## gas-phase reaction Sn(iPr)(NMe2)3 → Sn(iPr)(NMe2)2 + NMe2
a collision-limit estimate on ωB97M-V//PBE0-D3(BJ) results
remark: not checked against measurements
log10 of an upper bound on the high-pressure rate constant in s⁻¹ (200 °C): -6.9
log10 of an upper bound on the high-pressure rate constant in s⁻¹ (300 °C): -2.1
log10 of an upper bound on the high-pressure rate constant in s⁻¹ (400 °C): 1.2

## gas-phase reaction PtF5 → PtF4 + F
a collision-limit estimate on CCSD(T)//PBE0-D3(BJ) results
remark: not checked against measurements; spin-orbit coupling is treated only roughly; the program warned about an electronic state
log10 of an upper bound on the high-pressure rate constant in s⁻¹ (200 °C): 0.0
log10 of an upper bound on the high-pressure rate constant in s⁻¹ (300 °C): 2.9
log10 of an upper bound on the high-pressure rate constant in s⁻¹ (400 °C): 4.9